First-principles data

MnPdTe4 (No. 12), (100) facet by BEEF-vdW, on RPBE's structures -> BEEF-vdW adsorption energy of OOH 4.59 eV
ZrNbCu (No. 129), (001) facet by r2SCAN meta-GGA -> r²SCAN ΔE_ads(H) -0.74 eV, r2SCAN-calculated adsorption energy E_ads for OH -1.381 eV, E_ads(H) − E_ads(OH) (r²SCAN) 0.65 eV